First-principles data

| Crystal | Symmetry | Case | Functional | Result |
|---|---|---|---|---|
| Sc2Mn3Ge | P63/mmc | (10-10) surface, 4.2 Å film | GGA-PBEsol | mean distance to the nearest neighbour 2.392 Å; distance between the film's outermost nuclei 3.437 Å; shortest distance between two atoms 2.088 Å |
| monoclinic Co2Pt4CuAl(010) surface | Cm, No. 8 | 6.8 Å film | r²SCAN | mean distance to the nearest neighbour 2.519 Å; distance between the film's outermost nuclei 5.707 Å; shortest distance between two atoms 2.442 Å |
| orthorhombic Ni2GeSi(010) surface | Pmc21, No. 26 | 16.9 Å film | r²SCAN | mean distance to the nearest neighbour 2.283 Å; distance between the film's outermost nuclei 15.68 Å; shortest distance between two atoms 2.205 Å |
| monoclinic Hf2Te(100) surface | C2/m, No. 12 | 15.1 Å film | r²SCAN | mean distance to the nearest neighbour 2.925 Å; distance between the film's outermost nuclei 12.85 Å; shortest distance between two atoms 2.868 Å |
| La8PtAu2 | - | (110)-oriented film, about 10 Å thick (on the ordered crystal's own axes), with Lu for the outermost La | GGA-PBEsol | mean distance to the nearest neighbour 2.930 Å; height between the outermost atoms 8.973 Å; distance from a replaced site to the nearest atom of the rest of the film 2.669 Å |
| monoclinic Hf2TiTe6 | C2/m, No. 12 | 2D sheet, 2 layers | r²SCAN+D3(BJ) | mean distance to the nearest neighbour 2.826 Å; height between the outermost atoms 10.51 Å; mean spacing of the layers 6.947 Å |
| tetragonal Ta8Au(001) surface | I4/mmm, No. 139 | 5.1 Å film | r²SCAN | mean distance to the nearest neighbour 2.715 Å; distance between the film's outermost nuclei 3.638 Å; shortest distance between two atoms 2.675 Å |
| Cu2MnSiS4 | I-42m | (100) surface, 5.3 Å film | GGA-PBEsol | mean distance to the nearest neighbour 2.175 Å; distance between the film's outermost nuclei 5.070 Å; shortest distance between two atoms 2.137 Å |
| RuCo4Al5 | - | (101)-oriented film, about 11 Å thick ({510} on the underlying cubic axes), with Ge for the outermost Al | GGA-PBEsol | mean distance to the nearest neighbour 2.431 Å; height between the outermost atoms 10.70 Å; distance from a replaced site to the nearest atom of the rest of the film 2.468 Å |
| orthorhombic CoPt3Ni2(010) surface | Cmmm, No. 65 | 17.0 Å film | GGA-PBEsol | mean distance to the nearest neighbour 2.575 Å; distance between the film's outermost nuclei 15.11 Å; shortest distance between two atoms 2.546 Å |
| hexagonal Ti3Ir2In3(10-10) surface | P-62m, No. 189 | 12.6 Å film | r²SCAN | mean distance to the nearest neighbour 2.666 Å; distance between the film's outermost nuclei 11.59 Å; shortest distance between two atoms 2.472 Å |
| TaMoB | - | (001) film, about 8 Å thick (on the ordered crystal's own axes), with W for the outermost Mo | GGA-PBEsol | mean distance to the nearest neighbour 2.203 Å; height between the outermost atoms 6.161 Å; distance from a replaced site to the nearest atom of the rest of the film 2.527 Å |